hafnium zirconium oxide Hf$_2$ZrO$_6$ (Pca2$_1$)
functional: DFT (r2SCAN)
optical dielectric constant: 4.82
lowest zone-center optical phonon frequency: 60 cm-1
maximum phonon frequency ω$_{max}$ at Γ (with NAC): 790 cm-1

Ca2GdTaO6 (P21/c)
functional: PBEsol, on the structure from r²SCAN
optical dielectric constant: 4.60

ScSeS (P-1)
functional: DFT (r2SCAN)
optical dielectric constant: 9.53
lowest zone-center optical phonon frequency: 87 cm-1
maximum phonon frequency ω$_{max}$ at Γ (with NAC): 358 cm-1

Sr2YTaO6 (P21/c)
functional: DFT (r2SCAN)
optical dielectric constant: 4.04
lowest zone-center optical phonon frequency: 87 cm-1
maximum phonon frequency ω$_{max}$ at Γ (with NAC): 800 cm-1

α-aluminum(III) oxide
functional: DFT (r2SCAN)
optical dielectric constant: 3.06
lowest zone-center optical phonon frequency: 306 cm-1
maximum phonon frequency ω$_{max}$ at Γ (with NAC): 906 cm-1
observed: electronic permittivity = 3.1 (single crystal, 300 K)

gadolinium magnesium zirconium oxide Gd$_2$MgZrO$_6$ (P2$_1$/c)
functional: hybrid DFT (HSE06)
optical dielectric constant: 4.00
lowest zone-center optical phonon frequency: 79 cm-1
maximum phonon frequency ω$_{max}$ at Γ (with NAC): 685 cm-1

Ba$_2$SrO$_2$(O$_2$) (P4/nmm)
functional: DFT (r2SCAN)
optical dielectric constant: 3.65
lowest zone-center optical phonon frequency: 39 cm-1
maximum phonon frequency ω$_{max}$ at Γ (with NAC): 936 cm-1

scandium hafnium oxide Sc$_2$Hf$_2$O$_7$ (C222$_1$)
functional: hybrid DFT (HSE06)
optical dielectric constant: 4.15
lowest zone-center optical phonon frequency: -73 cm-1
maximum phonon frequency ω$_{max}$ at Γ (with NAC): 856 cm-1

tetragonal barium dioxide (I4/mmm)
functional: DFT (r2SCAN)
optical dielectric constant: 3.36
lowest zone-center optical phonon frequency: 169 cm-1
maximum phonon frequency ω$_{max}$ at Γ (with NAC): 908 cm-1

Ba$_5$Sr$_2$O$_5$(O$_2$)$_2$ (I4/mmm)
functional: DFT (r2SCAN)
optical dielectric constant: 3.68
lowest zone-center optical phonon frequency: 36 cm-1
maximum phonon frequency ω$_{max}$ at Γ (with NAC): 940 cm-1

GaAl(BO3)2 (R-3)
functional: DFT (r2SCAN)
optical dielectric constant: 3.25
lowest zone-center optical phonon frequency: 256 cm-1
maximum phonon frequency ω$_{max}$ at Γ (with NAC): 1440 cm-1

Ca5Al6V4O24 (I4122)
functional: hybrid DFT (HSE06)
optical dielectric constant: 3.39
lowest zone-center optical phonon frequency: 121 cm-1
maximum phonon frequency ω$_{max}$ at Γ (with NAC): 997 cm-1

NaBaHfSbO$_6$ (P4$_2$/mmc)
functional: hybrid DFT (HSE06)
optical dielectric constant: 3.74
lowest zone-center optical phonon frequency: 43 cm-1
maximum phonon frequency ω$_{max}$ at Γ (with NAC): 850 cm-1

actinium niobium oxide AcNbO$_4$ (I4$_1$/a)
functional: DFT (r2SCAN)
optical dielectric constant: 4.02
lowest zone-center optical phonon frequency: 80 cm-1
maximum phonon frequency ω$_{max}$ at Γ (with NAC): 821 cm-1

actinium indium oxide AcInO$_3$ (Pnma)
functional: DFT (r2SCAN)
optical dielectric constant: 4.39
lowest zone-center optical phonon frequency: 63 cm-1
maximum phonon frequency ω$_{max}$ at Γ (with NAC): 620 cm-1

calcium dysprosium tantalum oxide Ca$_2$DyTaO$_6$ (Pc)
functional: DFT (r2SCAN)
optical dielectric constant: 3.99
lowest zone-center optical phonon frequency: 46 cm-1
maximum phonon frequency ω$_{max}$ at Γ (with NAC): 760 cm-1

cerium thorium oxide CeTh$_7$O$_{16}$ (R-3m)
functional: DFT (r2SCAN)
optical dielectric constant: 4.80
lowest zone-center optical phonon frequency: 41 cm-1
maximum phonon frequency ω$_{max}$ at Γ (with NAC): 574 cm-1

NiTi11O24 (Immm)
functional: r²SCAN+U
optical dielectric constant: 7.52
lowest zone-center optical phonon frequency: 42 cm-1
maximum phonon frequency ω$_{max}$ at Γ (with NAC): 817 cm-1

neodymium samarium tantalum oxide NdSm$_2$Ta$_3$O$_{12}$ (P2/c)
functional: DFT (r2SCAN)
optical dielectric constant: 4.33
lowest zone-center optical phonon frequency: 59 cm-1
maximum phonon frequency ω$_{max}$ at Γ (with NAC): 823 cm-1

SrTa2O6 (Pnma)
functional: hybrid DFT (HSE06)
optical dielectric constant: 4.18
lowest zone-center optical phonon frequency: 42 cm-1
maximum phonon frequency ω$_{max}$ at Γ (with NAC): 926 cm-1

strontium titanium oxide SrTi$_2$O$_5$ (Cmcm)
functional: DFT (r2SCAN)
optical dielectric constant: 4.22
lowest zone-center optical phonon frequency: 57 cm-1
maximum phonon frequency ω$_{max}$ at Γ (with NAC): 892 cm-1

Na$_5$O$_2$(OH) (Cmc2$_1$)
functional: DFT (r2SCAN)
optical dielectric constant: 2.62